Calculated properties

| Crystal | System | Theory | Remark | Result |
|---|---|---|---|---|
| α-cristobalite SiO₂(101) surface with a single-silanol density of 4.9 nm⁻² | reaction O-VOCl2* + H → O-VOCl* + HCl (ligand's removal by a hydrogen atom; following O-H* + VOCl3 → O-VOCl2* + HCl; the grafted V is bonded to one O of the surface), 1.63 nm² supercell | RPBE//r²SCAN+rVV10 | not checked against measurements | energy barrier measured from the adsorbed state 0.06 eV; TS energy vs. separated reactants 0.10 eV; barrier for the back reaction of the adsorbed products 1.39 eV; overall reaction barrier, maximum energy rise from any state to a subsequent state, including product desorption 0.10 eV |
| hydroxylated wurtzite ZnO(10-10), with 3.0 terminal OH, 3.0 bridging OH and 3.0 H2O per nm² | reaction O-H* + AlCl3 → O-AlCl2* + HCl (first ligand exchange), 1.34 nm² cell | rev-vdW-DF2//r²SCAN+rVV10 | r2SCAN+rVV10 missed its lab check on barriers; other bonds change too | ΔE‡ (from an intermediate) 0.70 eV; TS energy vs. separated reactants -1.74 eV; reverse barrier relative to an intermediate state 0.76 eV; overall reaction barrier, maximum energy rise from any state to a subsequent state, including product desorption 0.94 eV |
| β-Si₃N₄(0001) terminated with 6.0 NH₂ and 6.0 NH groups per nm² | reaction N-H* + Ni(acac)2 → N-Ni(acac)* + Hacac (first ligand exchange), 1.50 nm² supercell | RPBE//r²SCAN+rVV10 | r2SCAN+rVV10 missed its lab check on barriers; a spin crossing wasn't calculated | energy barrier measured from the adsorbed state 1.63 eV; TS energy vs. separated reactants 2.41 eV; barrier for the back reaction of the adsorbed products 0.46 eV |
| hydrogenated amorphous silicon carbon nitride (SiCN:H) with 21 at.% H (model composition Si₄₆N₃₂C₂₆H₂₈) | reaction Si-H + HBr → Si-Br + H2 of one molecule with one Si-H bond, for the bond that gave the lowest TS in the search | r²SCAN on r²SCAN+rVV10 geometries | barely checked against measurements; the glass is a bond-switching model; this glass's gap and easiest reactions may be those of defects; probably about 0.2 eV too low, to judge by coupled cluster on molecules; the molecule may have easier ways to react | ΔE‡ relative to the molecule's lowest minimum beside the bond 0.61 eV |
| dimerized Si₀.₅Ge₀.₅(100)-(2×1) with all dimer atoms singly capped by hydrogen | etch step (*Ge)2(*SiH)Ge• + CCl4(g) → (*Ge)2(*SiH)GeCl + CCl3(g) (the dangling bond taking Cl from CCl4), cell area 1.22 nm² | HSE06-D3(BJ)//r²SCAN+rVV10 | this method missed its lab check on barriers; one random arrangement of the alloy; semilocal DFT tends to lower or remove radicals' barriers | activation energy Ea with respect to the adsorbed reactant state 0.10 eV; ETS (relative to separated reactants) -0.28 eV; transition-state energy relative to the adsorbed products 0.96 eV; effective barrier (largest energy rise from an earlier to a later state along the pathway, including desorption) 0.28 eV |
| fluorine-passivated Si(100)-2×1 surface with one fluorine atom on each dimer atom | etch step (*Si)2(*SiF)SiF → the surface without it + SiF2(g) (SiF2 leaving, with its neighbour's F; doped with As; As in place of a subsurface Si, two bonds from the site), cell area 1.18 nm² | rev-vdW-DF2//r²SCAN+rVV10 | r2SCAN+rVV10 missed its lab check on barriers; a state is metallic, and so sensitive to the k-mesh; for the first to leave a perfect terrace; for very heavy doping, and the dopant's effect is uncertain by about 0.1 eV; the saddle may be that of another motion | energy barrier 3.26 eV; backward barrier from a reaction intermediate 0.87 eV; effective barrier (largest energy rise from an earlier to a later state along the pathway, including desorption) 3.62 eV |
| hydroxyl-covered α-Al₂O₃(0001) surface bearing 15.3 bridging OH groups nm⁻² | reaction Cr(CO)6 → Cr(CO)5* + CO (neutral ligand's displacement), 1.37 nm² supercell | RPBE//r²SCAN+rVV10 | not checked against measurements; the saddle may be that of another motion | energy barrier measured from the adsorbed state 1.85 eV; TS energy vs. separated reactants 2.03 eV; back-reaction barrier (largest minimum-to-saddle climb) 0.24 eV; overall reaction barrier, maximum energy rise from any state to a subsequent state, including product desorption 2.01 eV |
| hydrogen-passivated Ge(100)-2×1 surface with one hydrogen atom on each dimer atom | etch step (*Ge)GeH3 + *Ge-H → *Ge + *Ge + GeH4(g) (GeH4 leaving, with a neighbour's H; once the site has reacted with 2 H2), cell area 1.28 nm² | HSE06-D3(BJ)//r²SCAN+rVV10 with a ωB97M-V cluster correction | r2SCAN+rVV10 missed its lab check on barriers | energy barrier 1.61 eV; effective barrier (largest energy rise from an earlier to a later state along the pathway, including desorption) 1.80 eV |
| bare Al(111) facet | reaction CoCp(CO)2 → Co(C5H5)(CO)* + CO* (dissociative adsorption), 1.10 nm² supercell | rev-vdW-DF2//r²SCAN+rVV10 | r2SCAN+rVV10 missed its lab check on barriers; a higher saddle may lie on the way | energy barrier measured from the adsorbed state 1.04 eV; TS energy vs. separated reactants -0.38 eV; backward reaction barrier 0.27 eV |
| otherwise clean GaAs(110) under +3.0% in-plane strain | reaction H* + H* → H2(g) (recombinative desorption) at two bonded surface atoms (Ga-H and As-H), 1.44 nm² supercell | rev-vdW-DF2//r²SCAN+rVV10 | r2SCAN+rVV10 missed its lab check on barriers; a higher saddle may lie on the way | activation barrier 1.31 eV; barrier for the back reaction of the adsorbed products 1.33 eV |
| HfF4(100) with one added HfF4 unit | ligand transfer F* + Hacac → acac* + HF, which hands acac to the added Hf atom (originally bonded to 6 F), 1.52 nm² cell | rev-vdW-DF2//r²SCAN+rVV10 | r2SCAN+rVV10 missed its lab check on barriers; a higher saddle may lie on the way; a lower path may exist | energy barrier from the adsorbed state 1.58 eV; ETS relative to the separated reactants -0.10 eV; barrier for the reverse step, starting from an intermediate 1.31 eV |
| H-covered InN(0001) | reaction GeH4(g) + H* → GeH3* + H2(g) (exchange with a surface group; the molecule's H atom bonds to the surface group's H atom, and the rest of the molecule stays on the surface) at a surface In atom, H on three top atoms in four, 1.30 nm² cell | rev-vdW-DF2//r²SCAN+rVV10 | not checked against measurements | energy barrier measured from the adsorbed state 0.75 eV; TS energy vs. separated reactants 0.28 eV; barrier for the back reaction of the adsorbed products 0.88 eV |
| vitreous InGaZnO₄ | reaction Ga-O + NH3 → Ga-NH2 + H-O of one molecule with one Ga-O bond, one representative site: d(Ga–O) = 1.84 Å, attacked Ga neighbors 4 O, leaving O neighbors 2 Ga + 1 Zn, ∠Ga–O–X = 118°, 122° from this bond | r²SCAN on r²SCAN+rVV10 geometries | barely checked against measurements; a learned potential made the glass; other bonds change too; probably about 0.2 eV too low, to judge by coupled cluster on molecules; the search is unsure in glasses with a metal; includes the molecule's move from another atom, where it may react more easily; the attacked bond doesn't fully break | ΔE‡ relative to the molecule's lowest minimum beside the bond 1.82 eV |
| OH- and H-covered (10-10) face of GaN (one OH on each topmost gallium, one H on each topmost nitrogen) | etch step *Ga + *OH + HF(g) + NH3(g) → *Ga-F + H2O(g) + NH3(g) (HF turning OH into H2O, with NH3 as the proton's relay), cell area 0.99 nm² | r²SCAN+rVV10 | not checked against measurements; a higher saddle may lie on the way; the saddle covers only a later part of the step | kinetic barrier from the starting point of the reaction pathway 0.26 eV; ETS (relative to separated reactants) -1.30 eV; effective barrier (largest energy rise from an earlier to a later state along the pathway, including desorption) 1.31 eV |
| amorphous SiO2 with one OH group to six Si (modelled as Si36O75H6) | reaction Si-O + CH3OH → Si-OCH3 + H-O of one molecule with one Si-O bond, mean over 3 typical bonds | PBE0-D3(BJ) on r²SCAN+rVV10 geometries | barely checked against measurements; the glass is a bond-switching model; probably about 0.2 eV too low, to judge by coupled cluster on molecules; at some sites a higher saddle may lie on the way | ΔE‡ relative to the molecule's lowest minimum beside the bond 1.94 eV |
| 2×1-reconstructed clean Ge(001) | reaction SbH3(g) → SbH2* + H* (dissociative adsorption; SbH2 goes to the Ge atom and H to the Sn atom) at the two atoms of one dimer (bare Ge and bare Sn), 2.56 nm² supercell | RPBE//r²SCAN+rVV10 | r2SCAN+rVV10 missed its lab check on barriers; a barrierless path may exist; a lower path may exist | energy barrier measured from the adsorbed state 0.74 eV; TS energy vs. separated reactants 0.54 eV; backward reaction barrier 1.34 eV |
| MgO(100) surface, no adsorbates or surface termination groups | reaction H2S → SH* + H* (dissociative adsorption), 1.41 nm² supercell | r²SCAN+rVV10 | this method missed its lab check on barriers; no saddle was found; the barrier from the intact adsorbed state is unknown | reaction barrier referenced to the starting point of the path 0.00 eV |
| hydrogenated amorphous silicon carbide (SiC:H) with 42% H (modelled as Si40C44H60) | reaction Si-CH3 + CH3OH → Si-OCH3 + CH4 of one molecule with one Si-CH3 bond, at the bond with the lowest transition state found | PBE0-D3(BJ) on r²SCAN+rVV10 geometries | barely checked against measurements; the glass is a bond-switching model; probably about 0.2 eV too low, to judge by coupled cluster on molecules | ΔE‡ relative to the molecule's lowest minimum beside the bond 1.59 eV |
| La₂O₃ (0001) (hexagonal, hydroxylated, 10.0 OH/nm²) | reaction O-H* + O-Zr(C5H5)(NMe2)2* → (O)2Zr(C5H5)(NMe2)* + HNMe2 (later ligand exchange; following O-H* + ZrCp(NMe2)3 → O-Zr(C5H5)(NMe2)2* + HNMe2; the grafted Zr is bonded to one O and one OH of the surface), 1.20 nm² supercell | ωB97M-V//r²SCAN+rVV10 | r2SCAN+rVV10 missed its lab check on barriers; may be largely strain; other bonds change too | reaction barrier referenced to the starting point of the path 0.32 eV; barrier for the back reaction of the adsorbed products 0.46 eV |
| bare zinc-blende ZnS(110) | etch step HF(g) → F (on 1 Zn) + H (on 1 S), with the surface's Zn-S parted (HF splitting its H-F bond, starting over Zn and S), 1.22 nm² supercell | rev-vdW-DF2//r²SCAN+rVV10 | not checked against measurements | energy barrier from the adsorbed state 0.85 eV; ETS relative to the separated reactants 0.33 eV |